Calculated properties

Within r2SCAN, CoPd3Se4 (P42/m, No. 84) is found to have an energy of formation of -0.29 eV per atom.
YRuVO6 (Pc) was studied in r²SCAN+rVV10, where its net moment equals 0.00 μB per atom.
Within r2SCAN, MnRuAs (P-62m, No. 189) is found to have a density of 8.66 g/cm³, an energy above competing phases of -83 meV/atom, a cohesive energy of 4.52 eV/atom and a states at Fermi level of 0.20 per eV per atom.
Within r2SCAN, KBa2SrCrTiRu2O12 (R3m, No. 160) is found to have a shear modulus of 56 GPa and a Young's modulus of 148 GPa.